Calculations on the reaction Zr-O + H2 → Zr-H + H-O of one molecule with one Zr-O bond in ZrO2 in non-crystalline form (one bond chosen for a low-lying TS, d(Zr–O) = 2.07 Å, ∠Zr–O–Zr = 126° and 129° from this bond, 6 O on the attacked Zr, 3 Zr on the leaving O) with PBE0-D3(BJ) on r²SCAN+rVV10 geometries (remark: the same calculation in r2SCAN+rVV10 missed its lab check on reaction energies; a learned potential made the glass; other bonds change too; the search is unsure in glasses with a metal; the attacked bond doesn't fully break) yield a reaction energy relative to the gas-phase molecule and the pristine glass (negative = exothermic) of 0.56 eV.
With PW6B95-D3(BJ)//ωB97X-D3(BJ), we obtain for the gas-phase oxidative addition MoCp2 + CH3OH → MoH(CH3O)Cp2 (remark: the same calculation in ωB97M-V missed its lab check on activation energies) an activation enthalpy at 298 K relative to the separated reactants on the triplet surface of 123.2 kJ/mol.
With rev-vdW-DF2//r²SCAN+rVV10, we obtain for acetic acid adsorbed on a free sheet of graphene (molecular adsorption, coverage 0.77 nm⁻²) an adsorption energy, defined as E(adsorbate/surface) − E(surface) − E(free adsorbate) of -0.30 eV.
Calculations on the dissociative (e,2e) reaction of gas-phase RuH2 leading to neutral RuH and the H⁺ ion with r²SCAN-D4//ωB97X-D3(BJ) (remark: not checked against measurements) yield a 0 K thermochemical limit for the reaction of 16.26 eV.
With optB88-vdW//r²SCAN+rVV10, we obtain for methoxo(methyl)bis(methylcyclopentadienyl)hafnium adsorbed on a full inhibitor layer of trimethoxy(propyl)silane (bound by Si(nPr)(OMe)3 + H* → SiC5H13O2* + CH4O; 2.5 per nm²) on amorphous HfO2 with 6.7 OH per nm² (1.19 nm² cell) (remark: not checked against measurements; one patch of a glass that a learned potential made) a molecular adsorption energy (negative if bound) of -1.10 eV.
With HISS, we obtain for F_O in low-density a-InGaZnO4 (5.53 g/cm³) (at an O site originally bonded to Zn at 2.07 Å, In at 2.09 Å, In at 2.15 Å, Zn at 2.17 Å, Fermi level at the conduction band minimum, against ½F2 and ½O2) (remark: a learned potential made the glass; not checked against measurements; one site in one model) a formation energy of the defect in the +1 charge state of -0.61 eV.
With r²SCAN, we obtain for an interstitial N2 molecule in amorphous In-Ga-Zn oxide (In:Ga:Zn = 4:2:3) (at a site beside a void where it rests at charge 0 as an N2 molecule, with N bonded to Zn at 2.23 Å, and N bonded to Zn at 2.36 Å, Fermi level at the conduction band minimum, against N2 gas) (remark: a learned potential made the glass; not checked against measurements; without dispersion; one site in one model) a formation energy of the defect in the 0 charge state of 1.36 eV.
With r²SCAN+rVV10, we obtain for wurtzite GaN doped with 25% La on the cation sites (unstressed single-domain crystal, disorder represented by a single Ga36La12N48 quasirandom cell) (remark: this method missed its lab check) a d33 of 7.9 pm/V, a d31 of -4.6 pm/V, a d15 of -10.8 pm/V and an effective d33,f of a film clamped by its substrate, along c of 4.17 pm/V.